clean (0001) surface of ruthenium, C atom (bonded to 3 H and Pt) of intact adsorbed Pt(MeCp)Me3, surface coverage 0.99 nm⁻² / r2SCAN ΔSCF on r2SCAN+rVV10 geometries (remark: not checked against measurements; partly dissociated, with a bond stretched by over 18%; at best metastable, as a reacted form is lower) / initial-state part of the C 1s shift (relative to C bonded to 3 H and Pt in gaseous Pt(MeCp)Me3, after adding the adsorbate-free surface's work function) 1.69 eV